Task: estimate the HSE06 hybrid DFT result for Ruddlesden–Popper Sr4Ti3O10 ((110) in-plane biaxial strain of +1.6%, no out-of-plane cell relaxation).
Answer: computed smallest direct gap 3.585 eV

Q: What does r2SCAN meta-GGA give for K2Li4BiSb [Pmm2] (-0.75% uniaxial strain along [001])?
A: The energy relative to the unstrained cell is 0.061 meV/atom and the uniaxial stress, positive in tension is -0.093 GPa.

Q: What does vdW-DF3-opt1 give for cubic MgHf3N4 [Pm-3m]?
A: The volume is 11.2 Å³ per atom.

Q: What does HSE03 give for Ba2AgAs [Fm-3m]?
A: The computed band gap is 0.41 eV.